Simulation summary

HSE06 predicts that Se incorporated on the P sublattice (Se_P) in BaGaP2O8 in C2/m, #12 (1 out of 8) (remark: doubtful: it includes the strain energy of another functional's geometry) has a substitution energy E_sub of 4.00 eV.
r2SCAN predicts that the (110) surface of Nb2Rh3Zn in P4/mmm (8.1 Å film) has a density of states N(E) averaged over approximately E_F ± 0.2 eV of 0.835 states/eV per atom.
PBEsol gives Cd4MnS4Se in I-4, #82 a formation energy per atom of -0.59 eV per atom.
EAM (force field) gives Ta2CoAl3 in P63/mmc, #194 (remark: doubtful: it relaxed to a cell whose proportions differ from the given one's by over 8%) an elastic constant C44 of 29.17 GPa, a polycrystalline Poisson's ratio ν (Hill average) of 0.377, a polycrystalline longitudinal sound velocity of 4.444 km/s, a S-wave velocity of the polycrystalline material of 1.975 km/s and a Debye characteristic temperature from elastic data of 263.4 K.
HSE06 gives Sr3CoC3PN2 in Pm, #6 a ρ of 3.605 g cm⁻³, a mean nearest-neighbour distance of 1.800 Å, a lattice parameter a of 8.792 Å, a length of lattice vector b of 5.553 Å, a cell parameter along the c axis of 8.950 Å and a ∠(a, c) of the conventional cell of 118.5 °.
r2SCAN gives Ga incorporated on the Al sublattice (Ga_Al) (site 1 of 3) in Ca2MgAu3Al4 in C222, #21 (1 out of 12) a density of states N(E) averaged over approximately E_F ± 0.4 eV of 0.461 states/eV per atom.
HISS predicts that a NbNi2Al(1 1 0) slab in P4/mmm, #123 (13.7-Å-thick slab) has a WF of 4.43 eV.
PET-OMat-S (machine-learned potential) predicts that Ag14MnAu in P-1, #2 has a bulk elastic modulus of 88 GPa.
r2SCAN predicts that Fe incorporated on the Si sublattice (Fe_Si) in α-dicobalt silicide (1 out of 8) has a density of states N(E) averaged over approximately E_F ± 0.4 eV of 0.712 states/eV per atom, a spin polarization near the Fermi level of -34.17 %, a total spin moment m_s of the cell of 17 μ_B and a maximum local spin moment of 2.973 μ_B.
HSEsol gives the (110) surface of Pt2Pd3Cu in P4/mmm (3.9 Å film) (remark: doubtful: it includes the strain energy of another functional's geometry) a surface energy of 2.00 J m⁻².
LDA predicts that CrTe2I in C2/m, #12 has a magnetic moment of 0.75 μB/atom.
TM predicts that Po incorporated on the S sublattice (Po_S) in In2S2Se in I41md, #109 (1 out of 16) (remark: doubtful: it includes the strain energy of another functional's geometry) has a substitution energy E_sub of 0.96 eV.
HSE06 gives RbK2Nb3O9 in P3m1, #156 (remark: doubtful) a hole conductivity effective mass (directional harmonic mean) of 1.669 m₀.
r2SCAN gives Al substituting for Si in Cu2MnSiS4 in I-42m (1 in 5) a total spin moment m_s of the cell of 24 μ_B and a maximum local spin moment of 4.345 μ_B.
PBEsol gives Np4S3O in Pm-3m, #221 (remark: doubtful: the cell and its end members may not have kept one structure) a mixing energy relative to NpS and NpO in the Fm-3m structure of 139.9 meV per atom.
LDA gives an isolated sheet of Zr2TiSe3Te3 in Cm, #8 (1 monolayer) a density of states N(E) averaged over approximately E_F ± 0.2 eV of 0.286 states/eV per atom.
MACE-MPA-0+D3(BJ) (machine-learned potential) gives Mg2AlGaS5 in C2/m, #12 a modulus of rigidity (Hill average) of 27.51 GPa, a Hill Young's modulus E_H of 69.96 GPa, an ω_max(Γ) of the simulation cell of 544.0 cm-1, a mixing energy relative to Mg2Ga2S5 and Mg2Al2S5 in the P-3m1 structure of -4.148 meV per atom and a polycrystalline Poisson's ratio ν (Hill average) of 0.271.
rev-vdW-DF2 gives W incorporated on the Te sublattice (W_Te) (6-fold site) in Te4O9 in R-3, #148 (1 out of 8) a lattice parameter a of 9.436 Å, a cell parameter along the c axis of 14.21 Å, an average distance from the impurity site to the 6 nearest atoms of 1.932 Å and a lattice volume change on a per-atom basis of -0.522 %.
HSEsol+SOC predicts that the (100) surface of FrCdP in P4/nmm (6.7 Å film) has an ionization potential of 3.50 eV.
r2SCAN gives Rb3Te2Se in P3, #143 a m_e* of 0.27 m₀.
SevenNet-0 (machine-learned potential) gives InGaTe2 in I4/mcm a V/N of 31.5 Å3/atom.
LDA predicts that IrNiCu4 in P4/mmm, #123 (remark: doubtful: it includes the strain energy of another functional's geometry) has a formation energy per atom of 0.10 eV per atom.
DD-PBE0 gives the neutral Br vacancy (V_Br) (next to 2 Mg) in CsRb2MgBr5 in Immm, #71 (36-atom supercell) a calculated largest gap near E_F of 3.920 eV, a calculated highest occupied to lowest unoccupied eigenvalue gap of 2.171 eV, a total spin moment m_s of the cell of 1 μ_B and a maximum local spin moment of 0.035 μ_B.
PBEsol predicts that an Ag5Sn(1 0 0) slab in C2/m, #12 (9.5-Å-thick slab) (remark: doubtful) has a density of states N(E) averaged over approximately E_F ± 0.2 eV of 0.350 states/eV per atom.